{"formula": "(2×1) Si(100) with one hydrogen atom chemisorbed on each atom of the surface dimers", "case": "etch step (*Si)2(*SiH)SiF + HF(g) → (*Si)2SiF2 + *SiH2 (HF breaking the Si-Si dimer bond; doped with P; P in place of a subsurface Si, two bonds from the site), 1.18 nm² cell", "xc": "RPBE//r²SCAN+rVV10", "remark": "not checked against measurements; a state is metallic, and so sensitive to the k-mesh", "reactant adsorption energy (negative if bound) [eV]": -0.06}
{"formula": "otherwise H-covered Ge(001)-2×1", "case": "reaction Si2H6(g) → Si2H5* + H* (dissociative adsorption) at the two atoms of one dimer (bare Ge and bare Ge), 2.56 nm² cell", "xc": "RPBE//r²SCAN+rVV10", "remark": "not checked against measurements", "adsorption energy before reaction (negative if bound) [eV]": 0.27, "reaction energy relative to the separated reactants [eV]": -0.89}
{"formula": "2×1 reconstruction of the clean Ge(001) surface", "case": "reaction PH3(g) → PH2* + H* (dissociative adsorption; PH2 goes to the Si atom and H to the Ge atom) at the two atoms of one dimer (bare Ge and bare Si), 2.56 nm² cell", "xc": "rev-vdW-DF2//r²SCAN+rVV10", "remark": "not checked against measurements", "adsorption energy before reaction (negative if bound) [eV]": -1.02, "reaction energy relative to the separated reactants [eV]": -1.51}
{"formula": "a-SiO2 with F at an areal density of 4.1 × 10¹⁴ cm⁻²", "case": "etch step (*O)2SiF2 + H(g) → (*O)SiHF2 + *O• (H• breaking the Si-O back bond, from the Si side), at a site with one Si that starts bonded to F at 1.56, F at 1.58, O at 1.60 and O at 1.61 Å, whose 1.60 Å bond breaks, 1.45 nm² cell", "xc": "RPBE//r²SCAN+rVV10", "remark": "not checked against measurements; one patch of a glass that a learned potential made; one site of one small amorphous model; the surface is metastable, as it has a lower form", "reactant adsorption energy (negative if bound) [eV]": 0.06, "reaction energy from separated reactants to product [eV]": 1.60}
{"formula": "clean amorphous HfO2 surface", "case": "etch step *HfBr3 + HBr(g) → *HfBr3-Br + H (on 1 O) (HBr splitting its H-Br bond; once the site has reacted with 3 HBr), 1.19 nm² cell", "xc": "rev-vdW-DF2//r²SCAN+rVV10", "remark": "not checked against measurements; one patch of a glass that a learned potential made", "adsorption energy before reaction (negative if bound) [eV]": -0.24}
{"formula": "bare a-InGaZnO4", "case": "reaction H2O → OH* + H* (dissociative adsorption), 1.16 nm² cell", "xc": "HSE06-D3(BJ)//r²SCAN+rVV10", "remark": "not checked against measurements; one patch of a glass that a learned potential made", "reactant adsorption energy (negative if bound) [eV]": -1.37, "reaction energy relative to the separated reactants [eV]": -1.40, "reaction energy (from the separated reactants to the product, at the best site found) [eV]": -1.58}
{"formula": "hydroxylated α-Al2O3(0001), with 15.3 bridging OH per nm²", "case": "reaction O-MoF5* + H2O → O-MoF4(OH)* + HF (co-reactant's ligand exchange; following O-H* + MoF6 → O-MoF5* + HF; the grafted Mo is bonded to one O of the surface), 1.37 nm² cell", "xc": "rev-vdW-DF2//r²SCAN+rVV10", "remark": "not checked against measurements", "adsorption energy before reaction (negative if bound) [eV]": -0.66, "reaction energy from separated reactants to separated products, best site found [eV]": 0.13, "energy change from separated reactants to products still adsorbed on the surface [eV]": -0.62}
{"formula": "otherwise H-passivated 4H-SiC(000-1)", "case": "reaction CH3Cl(g) → CH3* + Cl* (dissociative adsorption) at two neighbouring top atoms (bare C and bare C), 0.98 nm² cell", "xc": "HSE06-D3(BJ)//r²SCAN+rVV10", "remark": "not checked against measurements", "adsorption energy before reaction (negative if bound) [eV]": -0.35, "reaction energy relative to the separated reactants [eV]": -3.75}
{"formula": "clean Cu(111)", "case": "etch step HBr(g) → Br (on 3 Cu) + H (on 3 Cu) (HBr breaking its H-Br bond), 0.88 nm² cell", "xc": "r²SCAN+rVV10", "remark": "not checked against measurements", "adsorption energy before reaction (negative if bound) [eV]": -0.31, "reaction energy from the separated reactants to the product [eV]": -1.99}
{"formula": "Ru(0001) with a 0.25 ML p(2×2) O overlayer in hcp hollow sites", "case": "reaction Ru(EtCp)2 → C14H17Ru* + H* (dissociative adsorption), 1.01 nm² cell", "xc": "rev-vdW-DF2//r²SCAN+rVV10", "remark": "not checked against measurements", "adsorption energy before reaction (negative if bound) [eV]": -1.25, "reaction energy relative to the separated reactants [eV]": -0.45, "E_rxn at the most stable site found (product vs. separated reactants) [eV]": -0.55}
{"formula": "NH2/NH-terminated β-Si3N4(0001) (6.0 NH2 nm⁻², 6.0 NH nm⁻²)", "case": "reaction N-H* + Ti(NMe2)4 → N-Ti(NMe2)3* + HNMe2 (first ligand exchange), 1.50 nm² cell", "xc": "ωB97M-V//r²SCAN+rVV10", "remark": "not checked against measurements", "adsorption energy before reaction (negative if bound) [eV]": -0.91, "reaction energy from separated reactants to separated products [eV]": -0.38, "reaction energy from separated reactants to separated products, best site found [eV]": -0.46, "energy change from separated reactants to products still adsorbed on the surface [eV]": -0.16}
{"formula": "α-AlF3 (01-12) surface with one additional AlF3 unit on it", "case": "ligand transfer F* + HCl → Cl* + HF, which hands Cl to the added Al atom (originally bonded to 5 F), 1.92 nm² cell", "xc": "r²SCAN+rVV10", "remark": "not checked against measurements", "adsorption energy before reaction (negative if bound) [eV]": -1.08, "reaction energy from the separated reactants to the separated products [eV]": 0.31, "reaction energy with products still adsorbed, relative to the separated reactants [eV]": 0.06, "desorption energy (E_des) of the gas-phase product [eV]": 0.26}